Calculated properties

| Crystal | Space group | System | Theory | Remark | Result |
|---|---|---|---|---|---|
| amorphous multicomponent oxide with In, Ga and Zn cations in a mole ratio of 1:1:4 | - | Ga atom (with a share of the trapped electrons; neighbours O at 1.88, 1.90 and 1.92 Å; nearest metal In at 2.58 Å; 1.55 Å from the defect) at an O vacancy with one H 4.2 Å away (charge -1; as H on metal; the missing O was bonded to 1 In and 3 Zn; the metals nearest to the vacant site are Ga at 1.5 Å, In at 1.8 Å, Zn at 2.5 Å, Zn at 2.6 Å and Zn at 3.3 Å) | HSE06 ΔSCF on r2SCAN geometries | not checked against measurements; a learned potential made the glass; metals trap two of the electrons, and in HSE06 such forms are almost never as stable as charge +1; without the cell's charged background, about 0.2 eV higher per unit of positive charge | Ga 2p chemical shift in binding energy, referenced to the average of all Ga sites in the defect-free film -0.30 eV |
| substitutional Zn on an Hf site near the amorphous HfO₂/amorphous In₃GaZn₂O₈ interface | - | interface 1, 2.0 Å into amorphous HfO₂, O coordination 8, Fermi energy at the top of the a-In₃GaZn₂O₈ valence band, referenced to hcp Zn and hcp Hf | HSE06 | one site in one model; a hybrid's energy for a metal is a doubtful reference; not checked against measurements | formation energy for a defect charge of +1 8.00 eV |
| α-cristobalite SiO2(101) with 4.9 single silanols per nm² | - | reaction O-Sc(C5H5)2* + H2O → O-Sc(C5H5)(OH)* + CpH (co-reactant's ligand exchange; following O-H* + ScCp3 → O-Sc(C5H5)2* + CpH; the grafted Sc is bonded to one O and one OH of the surface), 1.63 nm² cell | RPBE//r2SCAN+rVV10 | r2SCAN+rVV10 missed its lab check on barriers | forward barrier from the adsorbed state 0.97 eV; transition state energy E_TS referenced to the non-interacting reactants 0.08 eV; E(TS) − E(adsorbed products) 0.44 eV |
| ZrO₂ | P4₂/nmc | tetragonal cell, [100] tension, otherwise stress-free | r²SCAN | - | deformation energy ΔE at 1% strain in tension 0.8 meV/atom |
| AlN | - | Ti_Al-Sc_Al, charge 0, spin 1/2, about Cs symmetry, nucleus: Al with 4 N at 1.88 to 1.91 Å, 2.98 Å from the atom with the most spin, mean of 2 alike | DD-PBE0 on HSE06 geometries | - | net spin within the atom's Voronoi cell 0.003 electrons |
| fluorinated monoclinic ZrO2(-111), with 18.0 F per nm² | - | reaction Zr* + F* + SiCl4(g) → ZrCl* + SiFCl3(g) at a top Zr atom (originally bonded to 6 F; already out on the surface, 6.4 Å from its lattice site), in a rebuilt form of the surface, 1.33 nm² cell | HSE06-D3(BJ)//r2SCAN+rVV10 | not checked against measurements; the surface has many rebuilt forms, and lower ones may exist; the surface is metastable, as it has a lower form | ligand uptake energy (negative = exothermic) -0.29 eV |
| 4H-SiC | - | complex of vanadium substituting for silicon and phosphorus substituting for silicon, 4H polytype, charge +1, spin 1/2, on the quasi-cubic site of Si and the quasi-cubic site of Si, about C1 symmetry, nucleus: Si with 4 C at 1.88 to 1.90 Å, 3.13 Å from the atom with the most spin, mean of 2 alike | HSE06 | the isotropic part lacks core polarization | ²⁹Si HFC A_xx (principal value of smallest magnitude) -17.6 MHz; intermediate-magnitude principal value of the ²⁹Si hyperfine tensor -18.0 MHz; ²⁹Si A-tensor eigenvalue of greatest magnitude -21.1 MHz |
| ScAl | Pm3̄m | cadmium diffusing by the vacancy mechanism, substitutional on the Al site, paired with V_Al | optB86b-vdW on r2SCAN geometries | not checked against measurements | vacancy–solute binding energy, positive for attraction 0.01 eV |
| cyclo[C(CH₃)CH₂CH₂CH₂CH](ads) → cyclo[C(CH₃)CH₂CH₂CHCH](ads) + H(ads) on Si-terminated ZrSi₂(021), axes ordered c < a < b | - | - | RPBE//rev-vdW-DF2 | - | TS energy vs. gas-phase reactant 1.35 eV |
| MoI₄ + HN(CH₃)₂ → Mo(N(CH₃)₂)I3 + HI (protonolysis, gas phase) | - | - | PBE0-D3(BJ)//ωB97X-D3(BJ) | the same calculation in ωB97M-V missed its lab check on transition metals' reaction enthalpies | ΔH_r(T = 298 K) 21.1 kJ/mol |
| amorphous In-Ga-Zn oxide (In:Ga:Zn = 2:1:3) | - | O atom (neighbours Ga at 1.90 Å (which has 4 O), Zn at 2.00 Å (4 O), Zn at 2.08 Å (4 O), In at 2.45 Å (6 O), Zn at 2.50 Å (5 O)), defect-free, quenched sample 4, 1 eV broadening, energy scale calibrated to ZnO's measured peak | LAK with a full core hole on r2SCAN geometries | not checked against measurements; a learned potential made the glass | σ_peak (O K-edge absorption, 1st of 2 peaks) 1.41 Mb; oxygen K-edge photoabsorption cross section at peak 2 of 2 0.87 Mb |
| (Y, Sb) co-doped anatase TiO₂ (1 Y_Ti + 1 Sb_Ti in 16 f.u.) | - | energetically most favorable arrangement found, stress-free cell (C2), referred to ideal anatase axes with a ≤ b, mechanically clamped single-domain response at 0 K | r2SCAN+rVV10 with PBEsol's Born charges and ε∞ | this method missed its lab check; seems to include a switch that may be irreversible; the cell is polar, so this may be a frozen ferroelectric's response | large-signal ε_r (E ∥ b, ±1 MV/cm) 77.0; induced polarisation along the b axis at 1 MV/cm, in the stiffer sense 4.50 μC/cm2; energy-storage density W at E = 1 MV/cm (E ∥ b, stiffer polarity) 2.21 J/cm³; change in polarization on applying 1 MV/cm along the softer of the ±b directions 8.96 μC/cm2; ESD at 1 MV/cm along b (softer bias polarity) 2.77 J/cm³ |
| wurtzite AlN co-doped with Mg (16.7% of cation sites) and Si (16.7% of cation sites) | - | ε = +3% (biaxial), (0001) film, Al₃₂Mg₈Si₈N₄₈ SQS supercell, collective wurtzite-to-wurtzite inversion via the layered-hexagonal geometry | PBEsol | not checked against measurements | transition-state energy for polarization switching, relative to the initial polar state 202.9 meV per formula unit; energy difference between the reversed and initial states at fixed dopant positions 0.9 meV per formula unit; c-axis spontaneous polarization, half the polarization change on switching 118.7 μC/cm2 |
| surface reaction CH₃N(C)CH₂CH(CH₃)O(ads) + O(ads) → CH₃N(C)CH₂C(CH₃)O(ads) + OH(ads) on Ni(111) | - | - | optB88-vdW//rev-vdW-DF2 | not checked against measurements | reaction energy with each species adsorbed separately 0.60 eV |
| wurtzite ZnO with 8.33% Be on the cation sublattice | - | ε = +1% (biaxial), (0001) film, Zn₄₄Be₄O₄₈ SQS supercell, collective wurtzite-to-wurtzite inversion via the layered-hexagonal geometry | LDA | the same calculation in r2SCAN+rVV10 missed its lab check; real films switch at far lower fields | intrinsic coercive field from max. dE/dP along the path, forward switching 28.3 MV/cm; backward intrinsic coercive field (maximum-slope estimate from the switching path) 28.3 MV/cm |
| α-Al2O3 | R-3c | Mg on Al's site, net spin 1 μB at charge 0 and 0 μB at charge -1 | HISS | such values missed their lab check | vertical emission energy for radiative capture of an electron by the defect in charge state 0 6.53 eV; vertical photoionization energy for hole emission from charge state 0 2.92 eV |
| gaseous SiF2Br | - | name: bromodifluorosilyl radical | binary-encounter-Bethe (BEB) theory on G0W0 levels//ωB97X-D3(BJ) | not checked against measurements | total electron-impact ionization cross section Q_ion(70 eV) 8.60 Å²; total electron-impact ionization cross section Q_ion(100 eV) 8.54 Å²; total electron-impact ionization cross section Q_ion(200 eV) 7.03 Å²; total electron-impact ionization cross section Q_ion(500 eV) 4.27 Å²; total electron-impact ionization cross section Q_ion(1000 eV) 2.63 Å² |
| monoclinic (P21/c) HfO2 with Ba on 6.25% of the cation sites and compensating vacancies on 3.12% of the O sites | - | clamped to the polar phase's (111) plane at +2% biaxial strain, in its own lowest orientation, one quasi-random Hf30Ba2O62 cell | r2SCAN+rVV10 | not checked against measurements; the monoclinic phase is strongly distorted | smallest of the three pseudocubic lattice parameters 5.102 Å; pseudocubic lattice parameter b_pc, with a_pc ≤ b_pc ≤ c_pc 5.203 Å; longest pseudocubic lattice parameter 5.432 Å |
| amorphous In-Zn oxide (In:Zn = 2:1) | - | In atom (bonded to 6 O at 2.17 to 2.29 Å), defect-free, quenched sample 3 | HSE06 on r2SCAN geometries | such values missed their lab check, which had only other elements; a learned potential made the glass | C_Q (e²qQ/h) of ¹¹⁵In 143 MHz |
| MoSi₂(110) surface step MoO₂Br₂(a) → MoOBr₂(a) + O(a) (tetragonal phase, Mo/Si-terminated) | - | - | r2SCAN+rVV10//rev-vdW-DF2 | the same calculation in rev-vdW-DF2 missed its lab check; it probably has a faster way to split; no saddle, as the path falls straight to the products | barrier along the proposed path, relative to the adsorbed reactant 0.07 eV; top of the proposed energy profile, with the gas-phase reactant as the zero of energy -4.14 eV |
| SiF adsorbed on Si-terminated tetragonal WSi2(112) precovered with 4.8 Cl per nm² | - | 1.24 nm² cell | rev-vdW-DF2 | this method missed its lab check on clean surfaces; the surface itself rearranges | change in adsorption energy relative to the clean surface (positive = weaker binding) -0.14 eV |
| H_i in amorphous Ga₂O₃ | - | E_F at CBM, ½H₂ as reference state, 180-atom structure no. 8 | HISS | a learned potential made the glass; not checked against measurements | site-minimum formation energy, charge +1 0.36 eV; formation energy of a hydroxyl with two nearby trapped electrons at the most stable site in charge state -1 -0.02 eV |
| bare Al(111) slab | - | O atom (in C5O5W; bonded to C; one of 5 alike) of the adsorbed product of the step W(CO)6 → W(CO)5* + CO*, adsorbed at an areal density of 0.91/nm² | r2SCAN ΔSCF on r2SCAN+rVV10 geometries | its lab check passed, but had no case like this; the product may have lower forms | O 1s BE (vs. E_F, one-point calibration to experiment) 532.71 eV |
| P21/c HfO₂ with 6.25% of the cations replaced by Sc, charge-balanced by O vacancies at 1.56% site concentration | - | on a (111) polar-phase template at 0% epitaxial strain, in its own energetically favored orientation, one Hf₃₀Sc₂O₆₃ quasirandom configuration | r²SCAN | not checked against measurements; the monoclinic phase is strongly distorted | energy referenced to the polar Pca21 film 22.9 meV per formula unit |
| NbSi₂ | P6₂22 | freestanding (101̄1) thin film (t = 1.13 nm), 29 atomic planes, both surfaces truncated at the Si plane 0.67 Å above the next Si plane | RPBE on rescaled r2SCAN geometries | partly reconstructed from the ideal cut | N(E_F) 0.354 states/(eV atom) |
| the reactant complex of the gas-phase oxidative addition CuI + CH3OH → CuH(CH3O)I | - | singlet | PW6B95-D3(BJ)//ωB97X-D3(BJ) | not checked against measurements | relative enthalpy ΔH at 298 K (isolated reactants taken as zero) -99.5 kJ/mol |
| short-circuited TiN(111)/wz-Al₀.₆₇Sc₀.₃₃N(0001)/TiN(111) heterostructure with each electrode terminated by its Ti plane | - | 8 cation planes thick, ordered alloy with zigzag chains of the rarer cation, rock-salt TiN strained to fit the film, abrupt single-domain model, polarized from bottom to top, with one added H atom in the layer of cation plane 7 from the bottom, one per 55 Å², neutral cell | LDA on r2SCAN+rVV10 geometries | not checked against measurements; the electrode is strained by up to 5.6% | uncorrected formation energy of the extra H referenced to H₂ at 0 K 0.54 eV |
| thermal ALD growth of Mo on the Mo(111) surface by alternating pulses of (η5-C5H5)Mo(CO)2(NO) and N₂H₄ | - | doses: 10 Pa for 2 s then 100 Pa for 10 s, with 5 s purges | a mean-field microkinetic model on optB88-vdW//rev-vdW-DF2 (worse than guessing on published processes) | this model missed its lab check; the precursor already loosens a ligand as it lands; the model has no sink for the precursor's carbon, so any that stays limits growth; saturation is unsure, as dense layers rebuild the surface; no growth of Mo, with solid C favoured; that may be false, as this functional puts deposition too far uphill | net Mo deposition per ALD cycle at 100 °C 0.00 atoms/nm²; net Mo deposition per ALD cycle at 200 °C 0.00 atoms/nm² |
| reaction 5 MoO2Cl2(g) + 18 SiH3N(CH3)2(g) → Mo5Si3(s) + 18 HN(CH3)2(g) + 5 SiCl2(g) + 10 SiO(g) + 18 H2(g) | - | - | rev-vdW-DF2 | this method missed its lab check, putting depositions too far uphill | ΔE_elec of reaction 15.83 eV; reaction free energy ΔG(T = 200 °C, p_i = 1 bar for each gas) -1.27 eV; reaction free energy ΔG(T = 300 °C, p_i = 1 bar for each gas) -4.80 eV; reaction free energy ΔG(T = 400 °C, p_i = 1 bar for each gas) -8.30 eV |
| H_i defect in amorphous In-Sn-Zn oxide, cation ratio In:Sn:Zn = 1:1:1 | - | independent structural model 3 with 150 atoms | DD-PBE0 | a learned potential made the glass; the activation energy is too high, to judge by measurements on In-Ga-Zn oxides | long-range E_m from the lowest-energy site in the +1 charge state 1.10 eV |
| gas-phase abstraction Cu(hfac)(vtms) + H → Cu(Si(CH2)(CH3)2(CHCH2))(hfac) + H2 | - | hfac: hexafluoroacetylacetonate, vtms: vinyltrimethylsilane, SiC5H12 | r2SCAN-D4//ωB97X-D3(BJ) | the same calculation in ωB97M-V missed its lab check on transition metals' reaction enthalpies | ΔH_r(T = 298 K) -16.1 kJ/mol |
| amorphous multicomponent oxide with In, Ga and Zn cations in a mole ratio of 3:2:1 | - | O atom (bonded to 3 In and 1 Zn; 2.54 Å from the defect) at interstitial H (charge -1; as a hydroxyl; nearest metals In at 2.4 Å, Zn at 2.4 Å, In at 2.5 Å, Ga at 2.6 Å and In at 3.1 Å) | LAK on r2SCAN geometries | such values missed their lab check; a learned potential made the glass; metals trap two of the electrons, and in HSE06 such forms are almost never as stable as charge +1 | ¹⁷O C_Q 1.71 MHz |